- α-zinc thioaluminate, Sᵢ: r2SCAN with HSE06 band edges number of unpaired electrons in the +3 charge state 1, number of unpaired electrons in the +2 charge state 0.00, number of unpaired electrons in the +1 charge state 1, number of unpaired electrons in the 0 charge state 0.00
- monoclinic aluminum tantalate [C2/m], Taᵢ: r2SCAN with HSE06 band edges number of unpaired electrons in the +5 charge state 0.00, number of unpaired electrons in the +4 charge state 1, number of unpaired electrons in the +3 charge state 2, number of unpaired electrons in the +2 charge state 1, number of unpaired electrons in the +1 charge state 0.00, number of unpaired electrons in the 0 charge state 1